LuRu (Pm-3m), r²SCAN geometry; r2SCAN + SOC; Sharvin conductance per unit area through the (001) plane: 0.985 ×10¹⁵ S/m²; Sharvin conductance per unit area through the (110) plane: 1.09 ×10¹⁵ S/m²; Sharvin conductance per unit area through the (111) plane: 1.11 ×10¹⁵ S/m²
LuZnSn2 (P4/nmm), r²SCAN geometry; PBEsol; Sharvin conductance per unit area through the (001) plane: 0.426 ×10¹⁵ S/m²; Sharvin conductance per unit area through the (100) plane: 0.610 ×10¹⁵ S/m²; Sharvin conductance per unit area through the (110) plane: 0.566 ×10¹⁵ S/m²; Sharvin conductance per unit area through the (101) plane: 0.586 ×10¹⁵ S/m²; Sharvin conductance per unit area through the (111) plane: 0.556 ×10¹⁵ S/m²
HfOsSi (Ima2), r²SCAN meta-GGA geometry, axes labelled b, a, c from longest to shortest; r2SCAN; Sharvin conductance per unit area through the (001) plane: 0.154 ×10¹⁵ S/m²; Sharvin conductance per unit area through the (100) plane: 0.326 ×10¹⁵ S/m²; Sharvin conductance per unit area through the (010) plane: 0.116 ×10¹⁵ S/m²; Sharvin conductance per unit area through the (110) plane: 0.297 ×10¹⁵ S/m²; Sharvin conductance per unit area through the (101) plane: 0.258 ×10¹⁵ S/m²; Sharvin conductance per unit area through the (011) plane: 0.154 ×10¹⁵ S/m²
Re3B (Cmcm), structure optimized with r2SCAN, axes chosen so that b > c > a; r2SCAN; Sharvin conductance per unit area through the (111) plane: 0.913 ×10¹⁵ S/m²
Nb3Au2 (I4/mmm), r²SCAN geometry; LAK; Sharvin conductance per unit area through the (001) plane: 0.475 ×10¹⁵ S/m²; Sharvin conductance per unit area through the (100) plane: 0.651 ×10¹⁵ S/m²; Sharvin conductance per unit area through the (110) plane: 0.647 ×10¹⁵ S/m²; Sharvin conductance per unit area through the (101) plane: 0.645 ×10¹⁵ S/m²; Sharvin conductance per unit area through the (111) plane: 0.644 ×10¹⁵ S/m²
Pd3P (Pnma), r2SCAN structure, axes c < a < b; LAK; Sharvin conductance per unit area through the (001) plane: 0.439 ×10¹⁵ S/m²; Sharvin conductance per unit area through the (100) plane: 0.435 ×10¹⁵ S/m²; Sharvin conductance per unit area through the (010) plane: 0.376 ×10¹⁵ S/m²; Sharvin conductance per unit area through the (110) plane: 0.433 ×10¹⁵ S/m²; Sharvin conductance per unit area through the (101) plane: 0.427 ×10¹⁵ S/m²; Sharvin conductance per unit area through the (011) plane: 0.418 ×10¹⁵ S/m²
LaNi2AsN (Cmcm), structure optimized with r2SCAN, axes chosen so that b > c > a; r2SCAN; Sharvin conductance per unit area through the (001) plane: 0.516 ×10¹⁵ S/m²; Sharvin conductance per unit area through the (100) plane: 0.547 ×10¹⁵ S/m²; Sharvin conductance per unit area through the (010) plane: 0.418 ×10¹⁵ S/m²; Sharvin conductance per unit area through the (110) plane: 0.543 ×10¹⁵ S/m²; Sharvin conductance per unit area through the (101) plane: 0.541 ×10¹⁵ S/m²; Sharvin conductance per unit area through the (011) plane: 0.517 ×10¹⁵ S/m²
Ca2AgSi3 (Fmmm), structure optimized with r2SCAN, axes chosen so that c > b > a; LAK; Sharvin conductance per unit area through the (111) plane: 0.107 ×10¹⁵ S/m²
ZrGe2 (Cmcm), r2SCAN structure, axes c < a < b; r2SCAN; Sharvin conductance per unit area through the (111) plane: 0.336 ×10¹⁵ S/m²
Hf3Al3C5 (P63/mmc), r2SCAN structure; r2SCAN; Sharvin conductance per unit area through the (0001) plane: 0.0349 ×10¹⁵ S/m²; Sharvin conductance per unit area through the (10-10) plane: 0.288 ×10¹⁵ S/m²; Sharvin conductance per unit area through the (11-20) plane: 0.288 ×10¹⁵ S/m²; Sharvin conductance per unit area through the (10-11) plane: 0.287 ×10¹⁵ S/m²
CaPt5 (P6/mmm), r²SCAN geometry; PBEsol; Sharvin conductance per unit area through the (0001) plane: 0.722 ×10¹⁵ S/m²; Sharvin conductance per unit area through the (10-10) plane: 0.521 ×10¹⁵ S/m²; Sharvin conductance per unit area through the (11-20) plane: 0.531 ×10¹⁵ S/m²; Sharvin conductance per unit area through the (10-11) plane: 0.710 ×10¹⁵ S/m²
Ba2MgIr4Ge4 (Cmcm), r2SCAN structure, axes b < a < c; r2SCAN; Sharvin conductance per unit area through the (111) plane: 0.191 ×10¹⁵ S/m²